Ag3TaS4 in P-43m / r2SCAN+rVV10 / formation energy: -0.52 eV per atom
Al₂Fe₂DyB in P4/mmm / DFT (r2SCAN) / formation energy: -0.35 eV per atom
CoCu₂F₉ in P3̄m1 / DFT (r2SCAN) / formation energy: -1.80 eV per atom
GaKSb₄ in Pnma / hybrid DFT (HSE06) / formation energy: -0.30 eV per atom